First-principles data

## gaseous SiF2ClBr, name: bromochlorodifluorosilane
binary-encounter-Bethe (BEB) theory on G0W0 levels//ωB97X-D3(BJ) results
remark: this method missed its lab check
σ_max (total electron-impact ionization): 11.2 Å²